First-principles data

Task: estimate the r2SCAN on HSE06 geometries result for a pair made of the nitrogen self-interstitial and substitutional germanium on the aluminum site in 2H-AlN (charge -1, spin 1/2, about Cs symmetry, nucleus: N with 3 Al at 1.83 to 1.91 Å and 1 Ge at 2.03 Å, 2.03 Å from the atom with the most spin) (remark: this charge is never the stable one; in a test radical the isotropic part was over 25% off the all-electron value).
Answer: ¹⁴N isotropic hyperfine coupling constant 44.3 MHz and ¹⁴N anisotropic hyperfine constant b (A∥ = a + 2b) 7.35 MHz